Formula & Symmetry & System & Theory & Remark & Result & observed \\
\hline
Ba$_{3}$SrO$_{3}$ & R3m & - & GGA-PBEsol & doubtful: the gap is so narrow that the bands may be inverted & directional harmonic mean hole mass ⟨1/m$_{h}$*⟩⁻¹ 0.657 m0 & - \\
Ba$_{2}$HgSb$_{2}$ & Cmc2$_{1}$ & - & r²SCAN & - & directional harmonic mean hole mass ⟨1/m$_{h}$*⟩⁻¹ 0.209 m0 & - \\
Cd$_{3}$ZnHg$_{2}$O$_{6}$ & C2/m & - & GGA-PBEsol & doubtful & directional harmonic mean hole mass ⟨1/m$_{h}$*⟩⁻¹ 1.056 m0 & - \\
ZrSn2S5Se & Cm & sheet, 1 layer & rVV10 & - & directional harmonic mean hole mass ⟨1/m$_{h}$*⟩⁻¹ 0.295 m0 & - \\
Cs2CaH4 & I4/mmm & - & r2SCAN+rVV10 & - & directional harmonic mean hole mass ⟨1/m$_{h}$*⟩⁻¹ 1.137 m0 & - \\
CsAsH$_{2}$ & Cm & - & DFT-LDA & - & directional harmonic mean hole mass ⟨1/m$_{h}$*⟩⁻¹ 1.846 m0 & - \\
K$_{2}$HfF$_{6}$ & P-62m & - & DFT-LDA & doubtful & directional harmonic mean hole mass ⟨1/m$_{h}$*⟩⁻¹ 6.748 m0 & - \\
BiNO$_{4}$ & Aem2 & - & r2SCAN+D3(BJ) & doubtful & directional harmonic mean hole mass ⟨1/m$_{h}$*⟩⁻¹ 4.102 m0 & - \\
BaSrW2O8 & I-4m2 & - & r2SCAN+rVV10 & doubtful & directional harmonic mean hole mass ⟨1/m$_{h}$*⟩⁻¹ 2.617 m0 & - \\
MgS & Cmc2$_{1}$ & - & r²SCAN & - & directional harmonic mean hole mass ⟨1/m$_{h}$*⟩⁻¹ 0.750 m0; VRH shear modulus G 21.11 GPa; Hill-averaged Young's modulus 56.77 GPa; Poisson's ratio (Voigt–Reuss–Hill average) 0.345; isotropic aggregate V$_{P}$ 6.553 km/s; aggregate shear-wave velocity V$_{S}$ 3.191 km/s & - \\
Sc$_{3}$AlSe$_{4}$Te$_{2}$ & C2 & - & rVV10 & - & directional harmonic mean hole mass ⟨1/m$_{h}$*⟩⁻¹ 0.240 m0 & - \\
CsKAs$_{3}$ & Fmmm & - & HSE & - & directional harmonic mean hole mass ⟨1/m$_{h}$*⟩⁻¹ 0.501 m0 & - \\
Be$_{2}$Sn$_{2}$PAs$_{3}$ & C2 & - & r²SCAN & - & directional harmonic mean hole mass ⟨1/m$_{h}$*⟩⁻¹ 0.189 m0 & - \\
RbKPtTe$_{2}$ & Imm2 & - & HISS & - & directional harmonic mean hole mass ⟨1/m$_{h}$*⟩⁻¹ 0.523 m0; VRH shear modulus G 10.61 GPa; Hill-averaged Young's modulus 27.89 GPa; Poisson's ratio (Voigt–Reuss–Hill average) 0.315; isotropic aggregate V$_{P}$ 2.649 km/s; aggregate shear-wave velocity V$_{S}$ 1.376 km/s & - \\
HfZrS$_{2}$Se$_{2}$ & Cm & isolated sheet, 3L & r2SCAN+D3(BJ) & - & directional harmonic mean hole mass ⟨1/m$_{h}$*⟩⁻¹ 0.237 m0 & - \\
CsKSnF$_{6}$ & P3m1 & - & DFT-LDA & doubtful & directional harmonic mean hole mass ⟨1/m$_{h}$*⟩⁻¹ 2.138 m0 & - \\
Zr$_{2}$TiS$_{4}$Se$_{2}$ & Cm & - & EV93 & - & directional harmonic mean hole mass ⟨1/m$_{h}$*⟩⁻¹ 0.306 m0 & - \\
alpha-MnSO$_{4}$ & - & - & mBJ & - & directional harmonic mean hole mass ⟨1/m$_{h}$*⟩⁻¹ 1.721 m0; max. atomic spin moment m$_{s}$ 4.628 Bohr magnetons & ordered moment = 4.8 μB (orthorhombic, for Mn, 4.2 K) \\
MgZnNa$_{4}$Si$_{2}$Se$_{8}$ & Amm2 & - & GGA-PBEsol & doubtful & directional harmonic mean hole mass ⟨1/m$_{h}$*⟩⁻¹ 1.007 m0 & - \\
Cs2GeBr6 & Fm-3m & - & OFR2 & doubtful & directional harmonic mean hole mass ⟨1/m$_{h}$*⟩⁻¹ 1.630 m0 & - \\
Y$_{6}$C$_{3}$BrCl$_{5}$ & Cm & - & r2SCAN+D3(BJ) & doubtful & directional harmonic mean hole mass ⟨1/m$_{h}$*⟩⁻¹ 1.255 m0 & - \\
wurtzite InAs & P63mc & - & HISS & - & directional harmonic mean hole mass ⟨1/m$_{h}$*⟩⁻¹ 0.123 m0 & InAs (F-43m): hole mass = 0.41 m_e (mean value) \\
YS2 & C2/m & - & DFT-LDA & - & directional harmonic mean hole mass ⟨1/m$_{h}$*⟩⁻¹ 0.918 m0 & - \\
Li2AgPSe4 & I-42m & - & rMGGAC & - & directional harmonic mean hole mass ⟨1/m$_{h}$*⟩⁻¹ 1.054 m0; median photon energy hν for optical transitions 6.446 eV & - \\